First-principles data

| Formula | Symmetry | Method | Result |
|---|---|---|---|
| tetragonal Ga2YAg3Se6 | I-4, no. 82 | PET-MAD-S 1.6 (machine-learned potential) | bulk modulus B_0 50 GPa |
| tetragonal CoMnSi | I4mm, no. 107 | WC | net magnetic moment μ 0.74 Bohr magnetons per atom |